Computed values

## TcIrAl2 (space group Fm-3m)
r2SCAN results
mass density: 10.51 g cm⁻³
energy above the convex hull of competing phases: 81 meV/atom
E_coh: 5.84 eV per atom
DOS(EF): 0.80 per eV per atom

## half-Heusler LiCdSb
r2SCAN results
mass density: 5.36 g cm⁻³
E_coh: 2.21 eV per atom